Calculated properties

- La3B2N4, (100)-cut slab, ≈7 Å thick, La → Ce substitution at the outermost La sites: PBEsol+D3(BJ) density of states within about 0.2 eV of the Fermi energy 0.690 states/eV per atom, degree of spin polarisation around EF 52.12 %, largest local magnetic moment (spin contribution) 0.319 Bohr magnetons
- D0c Pt3Al, point defect Mg_Al, doped with 25% magnesium: r2SCAN meta-GGA density of states within about 0.4 eV of the Fermi energy 0.612 states/eV per atom
- AuZnGe (space group F-43m), (110) surface, 10.7 Å film: optB88-vdW (remark: doubtful: it includes the strain energy of another functional's geometry) surface energy per unit area 0.98 J m-2
- BaSr2Cu3As3 (barium strontium copper arsenide) (space group R32, rhombohedral): DFT (PBEsol) cell volume per atom 22.6 Å³ per atom
- WGaSe4 (tungsten gallium selenide) (space group C2/m, monoclinic): PET-OMat-S+D3(BJ) (machine-learned potential) bulk elastic modulus 62 GPa
- Na2ZnSnS4 (sodium zinc tin sulfide) (space group I-42m, tetragonal): HSE06 hybrid DFT electron band mass 0.28 mₑ
- Cd2Zn2Se3Te (space group R3m, rhombohedral): r2SCAN+D3(BJ) calculated largest eigenvalue gap in the neighborhood of the Fermi level 0.898 eV, calculated E_LUMO − E_HOMO 0.898 eV
- CaRuO3 (calcium ruthenium oxide) (space group R-3c, rhombohedral), (11-20) slab, 8.2 Å thick: HSE06 hybrid DFT (remark: doubtful) ionization potential (IP) 5.20 eV
- Mn2Co3Si (manganese cobalt silicide) (space group Cmmm, orthorhombic), (010) slab, 6.0 Å thick: HSE06 hybrid DFT density of states within about 0.2 eV of the Fermi energy 0.258 states/eV per atom, degree of spin polarisation around EF 16.01 %, largest local magnetic moment (spin contribution) 3.913 Bohr magnetons
- Sc6Sn2O (space group P-3m1), (0001) surface, 5.1 Å film: r2SCAN+D3(BJ)-ATM density of states within about 0.2 eV of the Fermi energy 1.107 states/eV per atom
- Ni2GeO4 (space group Fd-3m), Pb substituting for Ge, 1 in 4: vdW-DF2 (remark: doubtful: the moment doesn't fit the electron count, so bands are partly filled on this k-mesh) net spin magnetisation per cell 15.07 Bohr magnetons, largest local magnetic moment (spin contribution) 1.541 Bohr magnetons
- MgTi5Ni6 (space group C2/m), neutral Mg-on-Ti antisite (site 3 of 3), 24-atom cell: r2SCAN+rVV10 density of states within about 0.4 eV of the Fermi energy 0.792 states/eV per atom
- Ag3GaTe4 (space group I-42m), Se substituting for Te, 1 in 16: r2SCAN meta-GGA lattice constant a 6.222 Å, cell parameter along the c axis 12.59 Å, average nearest-neighbor distance at the 4-coordinate dopant site 2.563 Å, lattice volume change on a per-atom basis -1.214 %
- Na3Ca3AlP4 (sodium calcium aluminum phosphide) (space group P63mc, hexagonal), point defect Si_P (4-fold site), site fraction 1/16: r2SCAN meta-GGA net spin magnetisation per cell 0.992 Bohr magnetons, largest local magnetic moment (spin contribution) 0.249 Bohr magnetons
- V3FeGaSe8 (vanadium iron gallium selenide) (space group R3m, rhombohedral), neutral point defect Vac_Se (next to 1 Fe and 2 V), supercell size: 26 atoms, reference: pure elements: r2SCAN+rVV10 (remark: doubtful: it includes the strain energy of another functional's geometry) formation enthalpy 1.86 eV
- mitrofanovite Pt3Te4 (space group R-3m), In substituting for Pt (next to 6 Te), 1 in 12: MACE-MPA-0 (machine-learned potential) substitutional energy 0.96 eV
- LaZrAs (lanthanum zirconium arsenide) (space group P4/nmm, tetragonal): r2SCAN meta-GGA lattice constant a 4.239 Å, cell parameter along the c axis 8.316 Å, density 6.781 g/cm^3, mean distance to the closest neighbouring atom 2.985 Å, shortest interatomic distance 2.900 Å
- Li2IrCl6 (lithium iridium chloride) (space group R-3, rhombohedral), 2D sheet, 1 monolayer: r2SCAN+rVV10 density of states within about 0.2 eV of the Fermi energy 0.426 states/eV per atom, degree of spin polarisation around EF -90.80 %, largest local magnetic moment (spin contribution) 0.598 Bohr magnetons
- SnB2O3F2 (space group P31m, trigonal), 2D sheet, 2-layer-thick film: optB86b-vdW (remark: doubtful) vacuum work function 10.52 eV
- GeP (space group P-3m1, trigonal), 2D sheet, 3-layer-thick film: r2SCAN+D3(BJ) cleavage energy Ecl 0.30 J m-2
- Ru-Pt-Ni-Al compound Ru3Pt4NiAl4 (space group Cm, monoclinic), point defect Pb_Pt (next to 3 Al and 5 Ru), site fraction 1/12: optB88-vdW density of states within about 0.4 eV of the Fermi energy 0.728 states/eV per atom
- Rb2KInF6 (rubidium potassium indium fluoride) (space group I4/m, tetragonal), point defect Ge_In, site fraction 1/4: r2SCAN+rVV10 net spin magnetisation per cell 1 Bohr magnetons, largest local magnetic moment (spin contribution) 0.301 Bohr magnetons
- Zr2Se (space group P63/mmc), S substituting for Se, 1 in 8: HSE12s density of states within about 0.4 eV of the Fermi energy 0.473 states/eV per atom
- In4GaAl3P8 (indium gallium aluminum phosphide) (space group Cm, monoclinic), point defect Tl_Al (site 2 of 2), site fraction 1/6: HSE06 hybrid DFT substitutional energy 1.86 eV
- LiTaRuSi (lithium tantalum ruthenium silicide) (space group F-43m, cubic), (110) slab, 14.8 Å thick: DFT (PBEsol) vacuum work function 3.70 eV
- 4Hb-TaSe2 (space group P63/mmc, hexagonal), point defect Na_Ta (site 2 of 2), doped with 25% sodium: DFT-LDA density of states within about 0.4 eV of the Fermi energy 0.561 states/eV per atom
- SrCu3Ge2 (strontium copper germanide) (space group C2/m, monoclinic), (100) slab, 21.3 Å thick: r2SCAN meta-GGA vacuum work function 3.85 eV
- Fe-Pt-Cu compound FePtCu2 (space group P4mm, tetragonal), (110) slab, 5.7 Å thick: r2SCAN meta-GGA (remark: doubtful: it includes the strain energy of another functional's geometry) surface energy per unit area 1.94 J m-2
- VSn3SSe7 (space group Pm): DFT-LDA (remark: doubtful: it includes the strain energy of another functional's geometry) enthalpy of formation -0.42 eV atom⁻¹
- (11-20)-oriented LaTlSSe surface (space group R3m, rhombohedral), 4.3 Å thick: N12-SX electron affinity (EA) 1.95 eV
- Rh-Cu compound RhCu5 (space group R32, rhombohedral): HSE06 hybrid DFT density of states within about 0.4 eV of the Fermi energy 0.313 states/eV per atom
- GeN3Br (space group P21/m): DFT (PBEsol) average distance between Ge and its 5 nearest neighbours 2.606 Å